When cubic InV₄NiSe₈ (F4̄3m, #216) is calculated with PET-OMat-S (machine-learned potential), the shear modulus (VRH average) is 24.77 GPa, the Young's modulus E in the Hill approximation is 64.44 GPa, the elastic stiffness coefficient c11 is 90.02 GPa, the elastic stiffness coefficient c12 is 35.76 GPa, the elastic stiffness coefficient c44 is 23.32 GPa and the Voigt-Reuss-Hill Poisson ratio ν_VRH is 0.300.
We ran PBEsol on Hf8Ni4As3P (Cm) (+1.5% biaxial strain in the (001) plane, other dimensions held) and found that its near-Fermi-level density of states (DOS, window half-width ≈ 0.4 eV) is 0.684 states/eV per atom, its strain energy E_s is 9.131 meV atom⁻¹ and its average in-plane stress (tensile positive) is 5.627 GPa.
We ran r2SCANh+SOC on orthorhombic CH₃PbNO (Pnma, #62) and found that its calculated bandgap is 4.6 eV.
When NaCu2LaAs2 (P-3m1) is calculated with optB88-vdW, the near-Fermi-level density of states (DOS, window half-width ≈ 0.2 eV) is 0.102 states/eV per atom.
When orthorhombic CaPd₅AlGa (Cmcm, #63) is calculated with r2SCAN, the a is 5.847 angstrom, the b lattice parameter is 14.79 angstrom, the lattice constant c is 5.858 angstrom, the density is 8.768 g/cc and the mean distance to the closest neighbouring atom is 2.649 angstrom.
When Co2PtNi2Al3 (Pmm2) is calculated with PBEsol, the a is 2.835 angstrom, the b lattice parameter is 4.054 angstrom, the lattice constant c is 8.234 angstrom, the density is 8.972 g/cc and the mean distance to the closest neighbouring atom is 2.431 angstrom.
We ran PBEsol on tetragonal CrMoO₆ (P4/mmm, #123) (in the WMoO₆ lattice) and found that its total magnetic moment per atom is 0.0 Bohr magnetons per atom.
When rhombohedral InBiSe₂ (R3m, #160) (+1.5% uniaxial strain parallel to [11̄00]) is calculated with rVV10, the calculated bandgap is 0.3 eV.